First-principles data

Formula & Symmetry & System & Theory & Computed widest gap near the Fermi level [eV] & Computed gap between filled and empty levels [eV] \\
\hline
K2BaBiH & P2/m & - & hybrid DFT (HSE06) & 1.011 & 1.011 \\
ScAg3As2O7N & P1 & middle pair & GW (G0W0@r2SCAN) & 1.421 & 1.421 \\